rev-vdW-DF2 predicts that the band of the antisymmetric C-H stretch of CH3 bonded to Si (5 modes per cell) at the reacting site after the step O-H* + HfCl4 → O-HfCl3* + HCl on α-cristobalite SiO2(101) surface with 2.4 trimethylsiloxy and 2.4 OH groups per nm² (A_cell = 1.6 nm²) (remark: not checked against measurements; one of several forms of this termination; the product may have lower forms) has an infrared intensity (per cell, field normal to the surface) of 1.5 km/mol.